Compound & Functional & Remark & Result \\
\hline
Mg2Cu deposited on GaAs(110) & r²SCAN with HSE06 band edges & this method failed its lab check & Schottky barrier height for electrons 0.71 eV; Schottky barrier height for holes 0.52 eV \\
Sc5Sn3 deposited on AlN(0001) & r²SCAN with HSE06 band edges & this method failed its lab check & Schottky barrier height for electrons 2.29 eV; Schottky barrier height for holes 3.31 eV \\
1L antimonene/Ti3C2Cl2 interface & r²SCAN+rVV10 with HSE06 band edges & this method failed a lab check: a barrier's change between two contacts, against spectra & Schottky barrier height for electrons 1.164 eV; Schottky barrier height for holes 0.305 eV \\
MoSe2(0001) covered by IrO2(101) & r²SCAN+rVV10 with HSE06 band edges & this method failed a lab check: a barrier's change between two metals on one substrate & Schottky barrier height for electrons 0.67 eV; Schottky barrier height for holes 0.73 eV \\
TiSb2 deposited on Ge(100) & r²SCAN with HSE06 band edges & this method failed its lab check & Schottky barrier height for electrons 0.68 eV; Schottky barrier height for holes -0.02 eV \\
Si with an amorphous Mg0.9La0.1O0.64N0.27 overlayer & r²SCAN with hybrid band edges & a learned potential made the glass; this method failed its lab check & conduction band offset (Mg0.9La0.1O0.64N0.27 minus Si) 0.457 eV; valence band offset (barrier for holes from Si into Mg0.9La0.1O0.64N0.27) 1.623 eV \\
ErH2 on Cd2SeTe(001) & r²SCAN with HSE06 band edges & this method failed its lab check; 4f levels left out & Schottky barrier height for electrons -0.29 eV; Schottky barrier height for holes 1.38 eV \\
Ni2Ge on InGaAs2(110) & r²SCAN with HSE06 band edges & this method failed a lab check: a barrier's change between two contacts on one III–V crystal; this method failed a lab check: a barrier's change between two nitrides or other such compounds on Si or Ge & Schottky barrier height for electrons -0.18 eV; Schottky barrier height for holes 0.70 eV \\
NiO(100) covered by Mg(10-11) & r²SCAN+rVV10 with HSE06 band edges & this method failed a lab check: a barrier's change between two metals on one substrate & Schottky barrier height for electrons 2.36 eV; Schottky barrier height for holes 2.27 eV \\
PtBi deposited on AlN(0001) & r²SCAN with HSE06 band edges & this method failed its lab check & Schottky barrier height for electrons 2.85 eV; Schottky barrier height for holes 2.76 eV \\
Pm-3m MgAg(100) on P-43m Cu3TaTe4(100) & r²SCAN+rVV10 with HSE06 band edges & this method failed a lab check: a barrier's change between two metals on one substrate & Schottky barrier height for electrons 0.51 eV; Schottky barrier height for holes 1.13 eV \\
BAsO4(100) covered by PdSb2(100) & r²SCAN+rVV10 with HSE06 band edges & this method failed a lab check: a barrier's change between two metals on one substrate & Schottky barrier height for electrons 0.45 eV; Schottky barrier height for holes 6.29 eV \\